Simulation summary

| Formula | Space group | Case | Theory | Remark | Result |
|---|---|---|---|---|---|
| PtIrAgCu | P3m1, #156 | - | MACE-MPA-0 (machine-learned potential) | - | stiffness matrix element C44 40.65 GPa; isotropic Poisson ratio (VRH) 0.346; longitudinal wave speed c_L in a polycrystal 4.041 km s⁻¹; S-wave velocity of the polycrystalline material 1.960 km s⁻¹; Debye temperature from elastic constants 265.6 K |
| HfTiS4 | P-3m1 | +2% biaxial strain in the (0001) plane | DFT (LDA) | - | E(ε) − E(0) 8.519 meV/atom; average in-plane stress (tensile positive) 3.486 GPa |
| VNbO4 | Cmmm, #65 | +2% biaxial strain in (100), no Poisson relaxation | DFT (PBE) | - | mean nearest-neighbor separation 2.016 Å; distance from vanadium to the closest atom in its first coordination shell 2.009 Å; longest V bond length in the first coordination shell 2.100 Å |
| NbGaP | P-62m | - | SCAN | doubtful: it includes the strain energy of another functional's geometry | ΔE_f -0.3 eV atom⁻¹ |